First-principles data

Within r2SCAN+U, Li2ZnFe2(AsO3)2(OH)2 in C2/m is found to have a ΔH_f of -1.5 eV/atom.
Within HSE06, wurtzite-derived cadmium tin nitride is found to have a ΔH_f of 0.2 eV/atom.
Ba3AgCdS3F3 in C222 was studied in r²SCAN, where its ΔH_f equals -2.5 eV/atom.
Ba12Mg2ZrAs8Se4 in P2 was studied in r2SCAN+rVV10, where its ΔH_f equals -1.6 eV/atom.
Within r²SCAN, FeTiN2 in I41/amd is found to have a ΔH_f of -1.0 eV/atom.
Nb2MoO8 in Cm was studied in r²SCAN, where its ΔH_f equals -2.6 eV/atom.
Within r2SCAN+rVV10, YSbBr3 in P-3 is found to have a ΔH_f of -1.7 eV/atom.
Within r2SCAN+rVV10, Li3B13N13 in Pm is found to have a ΔH_f of -1.3 eV/atom.
Li17Mg18Ni4 in I4/mmm was studied in r²SCAN, where its ΔH_f equals 0.0 eV/atom.
Within r²SCAN, NiAs-type RhBi is found to have a ΔH_f of -0.2 eV/atom.
Within r²SCAN, Y4N2Te3 in P21/c is found to have a ΔH_f of -1.8 eV/atom.
Within HSE06, samarium orthoborate in Pnma is found to have a ΔH_f of -3.2 eV/atom.
Within revTPSS, LaNiSi2 in Cmcm is found to have a ΔH_f of -0.9 eV/atom.
Within r2SCAN+rVV10, RbGa3 in I-4m2 is found to have a ΔH_f of -0.2 eV/atom.
Ni7PdAl2 in P4/m was studied in r²SCAN, where its ΔH_f equals -0.3 eV/atom.
Within r²SCAN, Ca4ThB10C10 in P4/m is found to have a ΔH_f of -0.4 eV/atom.